DFT results

Task: estimate the DFT (LDA) result for orthorhombic Al1 Ca1 Ga1 Pd5 (space group No. 63) (remark: doubtful: it includes the strain energy of another functional's geometry).
Answer: formation energy -0.74 eV per atom